With r2SCAN+rVV10, we obtain for In1 P1 S2 Si1 in P6₃mc, No. 186 a calculated least direct gap of 1.69 eV.